Computed values

We ran DFT-r2SCAN on the (1 0 0) face of Fe4AgAl5 intermetallic [No. 123] (outermost layer Fe4Ag, subsurface 5 Al and, on the other side, outermost layer 5 Al, subsurface Fe4Ag) and found that its mean specific surface energy is 2.02 J m-2 and its mean surface stress (fxx + fyy)/2 (tension positive) is 1.9 N/m.
We ran DFT-r2SCAN on the (100) surface of Y3Au3Sb4 [I-43d] (ending in YAu over 2 Sb and, on the other side, ending in 2 Sb over Y2Au2) and found that its mean specific surface energy is 1.00 J m-2, its E − E_VBM of occupied surface states is 0.36 eV and its mean surface stress (fxx + fyy)/2 (tension positive) is 0.0 N/m.
We ran DFT-r2SCAN on the (0001) surface of Yb3AuIn3Ge2 [P-62m] (ending in In3Ge2 over Yb3Au and, on the other side, ending in Yb3Au over In3Ge2) and found that its mean specific surface energy is 1.31 J m-2 and its mean surface stress (fxx + fyy)/2 (tension positive) is 1.0 N/m.
When the (1 1 1) face of DyCu4Ag intermetallic [No. 216] (outermost layer 3 Cu, subsurface Ag and, on the other side, outermost layer Dy, subsurface Cu) is calculated with DFT-r2SCAN, the mean specific surface energy is 1.53 J m-2 and the mean surface stress (fxx + fyy)/2 (tension positive) is 1.4 N/m.
When the (1 1 0) face of tantalum cobalt phosphide Ta4CoP [No. 124] (outermost layer a half-occupied layer of Ta, subsurface CoP and, on the other side, outermost layer a half-occupied layer of Ta, subsurface Ta and Ta) is calculated with DFT-r2SCAN, the mean specific surface energy is 3.06 J m-2 and the mean surface stress (fxx + fyy)/2 (tension positive) is 2.2 N/m.
We ran DFT-r2SCAN on GeSi64 (1 1 1) [No. 215] (outermost layer Ge, subsurface 16 Si and, on the other side, outermost layer 16 Si, subsurface Si) and found that its mean specific surface energy is 1.40 J m-2 and its mean surface stress (fxx + fyy)/2 (tension positive) is 0.7 N/m.
When the (0001) face of mercury phosphide HgP2 [No. 194] (outermost layer Hg, subsurface P and, on the other side, outermost layer P, subsurface P) is calculated with r²SCAN+rVV10, the mean specific surface energy is 0.23 J m-2, the work of cleavage is 28.4 meV/Å² and the mean surface stress (fxx + fyy)/2 (tension positive) is 0.0 N/m.
When the (1 0 0) face of TbZn3 intermetallic [No. 62] (outermost layer a half-occupied layer of Zn, subsurface Zn and Zn and, on the other side, outermost layer a half-occupied layer of Zn, subsurface TbZn) is calculated with DFT-r2SCAN, the mean specific surface energy is 1.35 J m-2 and the mean surface stress (fxx + fyy)/2 (tension positive) is 0.6 N/m.
We ran DFT-r2SCAN on the (0 0 1) face of neodymium nickel silicide NdNi2Si2 [No. 139] (outermost layer Nd, subsurface Si and, on the other side, outermost layer Si, subsurface 2 Ni) and found that its mean specific surface energy is 1.68 J m-2 and its mean surface stress (fxx + fyy)/2 (tension positive) is 0.7 N/m.
We ran DFT-r2SCAN on the (10-11) face of lithium silver germanide Li2AgGe [No. 166] (outermost layer Li, subsurface Ag and Ge and, on the other side, outermost layer Li, subsurface Ag and Ag) and found that its mean specific surface energy is 0.92 J m-2 and its mean surface stress (fxx + fyy)/2 (tension positive) is 0.2 N/m.
We ran DFT-r2SCAN on the (1 1 1) face of samarium thallium carbide Sm3TlC [No. 221] (outermost layer C, subsurface Sm3Tl and, on the other side, outermost layer Sm3Tl, subsurface C) and found that its mean specific surface energy is 1.35 J m-2 and its mean surface stress (fxx + fyy)/2 (tension positive) is 0.9 N/m.
When the (0001) surface of TiNb4S8 [P63/mmc] (ending in Ti over 4 S and, on the other side, ending in 4 S over 4 Nb) is calculated with DFT-r2SCAN, the mean specific surface energy is 0.87 J m-2 and the mean surface stress (fxx + fyy)/2 (tension positive) is -0.3 N/m.
We ran DFT-r2SCAN on the (2 1 1) face of terbium copper antimonide Tb3Cu3Sb4 [No. 220] (outermost layer Sb, subsurface Tb and, on the other side, outermost layer Cu, subsurface Sb) and found that its mean specific surface energy is 1.15 J m-2 and its mean surface stress (fxx + fyy)/2 (tension positive) is 1.0 N/m.
We ran r²SCAN+rVV10 on BaSrTeSe (10-14) [No. 160] (outermost layer BaSe, subsurface SrTe and, on the other side, outermost layer SrTe, subsurface BaSe) and found that its mean specific surface energy is 0.42 J m-2 and its mean surface stress (fxx + fyy)/2 (tension positive) is 0.7 N/m.
We ran DFT-r2SCAN on the (0 1 2) face of titanium tungsten boride Ti3WB4 [No. 6] (outermost layer 2 B, subsurface TiW and, on the other side, outermost layer 2 B, subsurface 2 Ti) and found that its mean specific surface energy is 3.16 J m-2 and its mean surface stress (fxx + fyy)/2 (tension positive) is 3.2 N/m.
We ran DFT-r2SCAN on the (001) surface of Zr6Zn5Ga [Immm] (ending in Zr2Zn2 over Zr2Zn2 and, on the other side, ending in Zr2ZnGa over Zr2Zn2) and found that its mean specific surface energy is 1.72 J m-2 and its mean surface stress (fxx + fyy)/2 (tension positive) is 2.1 N/m.
When the (01-12) face of Nb2Zn3Al intermetallic [No. 166] (outermost layer 2 Zn, subsurface Nb and, on the other side, outermost layer Nb, subsurface ZnAl) is calculated with DFT-r2SCAN, the mean specific surface energy is 2.34 J m-2 and the mean surface stress (fxx + fyy)/2 (tension positive) is 2.1 N/m.
When ordered Hf1.5Zr1.5In (0 0 1) [No. 47] (outermost layer HfZr, subsurface ZrIn and, on the other side, outermost layer ZrIn, subsurface 2 Hf) is calculated with DFT-r2SCAN, the mean specific surface energy is 1.74 J m-2 and the mean surface stress (fxx + fyy)/2 (tension positive) is 2.0 N/m.
When the (1 0 1) face of copper iridium oxide CuIr2O6 [No. 136] (outermost layer Cu, subsurface O and, on the other side, outermost layer O, subsurface O and Ir) is calculated with DFT-r2SCAN, the mean specific surface energy is 1.65 J m-2 and the mean surface stress (fxx + fyy)/2 (tension positive) is 0.0 N/m.
When the (100) surface of ZrRuRhAl [F-43m] (ending in RuRh over ZrAl and, on the other side, ending in ZrAl over RuRh) is calculated with DFT-r2SCAN, the mean specific surface energy is 2.76 J m-2 and the mean surface stress (fxx + fyy)/2 (tension positive) is 3.2 N/m.
We ran DFT-r2SCAN on ordered Hf0.2Zr0.8C (1 0 1) [No. 139] (outermost layer a half-occupied layer of C, subsurface Zr, C, Zr, C, Zr, C and Hf and, on the other side, outermost layer a half-occupied layer of C, subsurface Zr, C and Hf) and found that its mean specific surface energy is 3.62 J m-2 and its mean surface stress (fxx + fyy)/2 (tension positive) is 0.3 N/m.
When the (10-10) face of Ba5Bi3 intermetallic [No. 193] (outermost layer Ba, subsurface Ba and Bi and, on the other side, outermost layer BaBi, subsurface Ba) is calculated with r²SCAN+rVV10, the mean specific surface energy is 0.59 J m-2 and the mean surface stress (fxx + fyy)/2 (tension positive) is 0.4 N/m.
We ran DFT-r2SCAN on the (0 0 1) face of TiTaMoGa intermetallic [No. 99] (outermost layer Ti, subsurface Mo and, on the other side, outermost layer Ga, subsurface Ta) and found that its mean specific surface energy is 1.90 J m-2 and its mean surface stress (fxx + fyy)/2 (tension positive) is 2.9 N/m.
We ran DFT-r2SCAN on the (1 1 0) face of ZrMn4Al intermetallic [No. 216] (outermost layer ZrMn2Al, subsurface 2 Mn and, on the other side, outermost layer 2 Mn, subsurface ZrMn2Al) and found that its mean specific surface energy is 1.72 J m-2 and its mean surface stress (fxx + fyy)/2 (tension positive) is 0.4 N/m.
When the (10-10) face of HfNiGa intermetallic [No. 189] (outermost layer a half-occupied layer of HfNiGa, subsurface Ga) is calculated with DFT-r2SCAN, the mean specific surface energy is 2.31 J m-2 and the mean surface stress (fxx + fyy)/2 (tension positive) is 1.5 N/m.
We ran DFT-r2SCAN on the (0 0 1) face of strontium copper antimonide SrCu2Sb2 [No. 129] (outermost layer Sr, subsurface Sb and, on the other side, outermost layer Cu, subsurface 2 Sb) and found that its mean specific surface energy is 0.75 J m-2 and its mean surface stress (fxx + fyy)/2 (tension positive) is -0.6 N/m.
When the (1 0 1) face of WBe12 intermetallic [No. 139] (outermost layer a half-occupied layer of Be, subsurface Be and 4 Be and, on the other side, outermost layer a half-occupied layer of Be, subsurface WBe4) is calculated with DFT-r2SCAN, the mean specific surface energy is 2.50 J m-2 and the mean surface stress (fxx + fyy)/2 (tension positive) is 1.8 N/m.
When the (1 0 0) face of plutonium boride PuB6 [No. 221] (outermost layer Pu, subsurface B and, on the other side, outermost layer B, subsurface 4 B) is calculated with DFT-r2SCAN, the mean specific surface energy is 2.75 J m-2 and the mean surface stress (fxx + fyy)/2 (tension positive) is -1.1 N/m.
When the (1 1 0) face of NiPt3 intermetallic [No. 65] (outermost layer 2 Pt, subsurface NiPt and, on the other side, outermost layer NiPt, subsurface 2 Pt) is calculated with DFT-r2SCAN, the mean specific surface energy is 1.73 J m-2 and the mean surface stress (fxx + fyy)/2 (tension positive) is 3.6 N/m.
We ran DFT-r2SCAN on the (1 1 0) face of zinc beryllium selenide Zn3BeSe4 [No. 121] (outermost layer Se, subsurface 2 Zn and, on the other side, outermost layer ZnBeSe2, subsurface Se) and found that its mean specific surface energy is 0.45 J m-2 and its mean surface stress (fxx + fyy)/2 (tension positive) is 0.4 N/m.
When ordered Mg0.75Hg0.25Te (2 1 0) [No. 215] (outermost layer a half-occupied layer of Mg, subsurface a half-occupied layer of Te, Mg (out of MgHg) and 2 Te and, on the other side, outermost layer Hg (out of MgHg), subsurface a half-occupied layer of Te, a half-occupied layer of Mg and 2 Te) is calculated with r²SCAN+rVV10, the mean specific surface energy is 0.44 J m-2, the E − E_VBM of occupied surface states is 0.22 eV and the mean surface stress (fxx + fyy)/2 (tension positive) is 0.1 N/m.
We ran DFT-r2SCAN on the (20-1) surface of Ba2In3Sn [Cm] (ending in Ba over In and Sn and, on the other side, ending in Ba over In and In) and found that its mean specific surface energy is 0.47 J m-2 and its mean surface stress (fxx + fyy)/2 (tension positive) is 1.1 N/m.